## Ca₂CdO₃ in No. 15
r2SCAN meta-GGA results
heat of formation: -2.60 eV atom⁻¹

## RbBaHgBi in No. 216
DFT (PBEsol) results
heat of formation: -0.59 eV atom⁻¹

## MgSnF6 in R-3
HSE06 hybrid DFT results
heat of formation: -3.05 eV atom⁻¹

## TaMn₃Pd₁₂ in No. 123
SevenNet-0 (machine-learned potential) results
heat of formation: -0.30 eV atom⁻¹

## ZrPt₆Ag in No. 123
vdW-DF results
remark: doubtful: it includes the strain energy of another functional's geometry
heat of formation: -0.51 eV atom⁻¹

## Ti₅In in No. 65
AM05 results
remark: doubtful: it includes the strain energy of another functional's geometry
heat of formation: -0.09 eV atom⁻¹

## Ga₂P₂Se₃Te₃ in No. 10
rVV10 results
heat of formation: -0.04 eV atom⁻¹

## MgPd₆In in No. 123
PET-OMAD-S (machine-learned potential) results
heat of formation: -0.45 eV atom⁻¹

## RbAlI₄O₁₂ in No. 5
MACE-MPA-0 (machine-learned potential) results
heat of formation: -1.04 eV atom⁻¹

## FeNi₂Co₂Pt₄ in No. 8
PET-OMat-S (machine-learned potential) results
heat of formation: -0.12 eV atom⁻¹

## Pd₂CuIn in No. 225
SevenNet-l3i5 (machine-learned potential) results
heat of formation: -0.40 eV atom⁻¹

## Mg₃LuTe₄ in No. 65
OFR2 results
remark: doubtful: it includes the strain energy of another functional's geometry
heat of formation: -0.95 eV atom⁻¹

## TiRhCoIn in No. 119
DFT (PBEsol) results
heat of formation: -0.46 eV atom⁻¹

## HfPdMnGa in F-43m
DFT (PBEsol) results
heat of formation: -0.37 eV atom⁻¹

## PdV₂Se₆ in No. 12
DFT-LDA results
remark: doubtful: it includes the strain energy of another functional's geometry
heat of formation: -0.58 eV atom⁻¹

## Co₄NiCu in No. 174
vdW-DF2 results
remark: doubtful: it includes the strain energy of another functional's geometry
heat of formation: 0.16 eV atom⁻¹

## HgTe (mercury telluride) in No. 216
RPA@r²SCAN results
remark: doubtful: it includes the strain energy of another functional's geometry
heat of formation: -0.14 eV atom⁻¹
lab value: formation enthalpy -7.6 kcal/mol (298 K)

## TaW₃NiSi₇ in No. 25
OFR2 results
remark: doubtful: it includes the strain energy of another functional's geometry
heat of formation: 0.14 eV atom⁻¹

## Ru2Pt2Ni5 in C2/m
r²SCAN-L results
remark: doubtful: it includes the strain energy of another functional's geometry
heat of formation: 0.09 eV atom⁻¹

## In6AlGaPtO8 in F-43m
HSE06 hybrid DFT results
remark: doubtful: it includes the strain energy of another functional's geometry
heat of formation: -1.68 eV atom⁻¹

## W₃Ni₄ in No. 139
DFT (PBEsol) results
heat of formation: 0.03 eV atom⁻¹

## C10H6F2AuI4N2 in P-1
r2SCAN meta-GGA results
remark: doubtful: it includes the strain energy of another functional's geometry
heat of formation: -0.08 eV atom⁻¹

## NiBi₂O₆ in No. 136, ferromagnetic
WC results
remark: doubtful: it includes the strain energy of another functional's geometry
heat of formation: -0.79 eV atom⁻¹

## MnIr₅ in No. 65
DFT (PBEsol) results
heat of formation: -0.10 eV atom⁻¹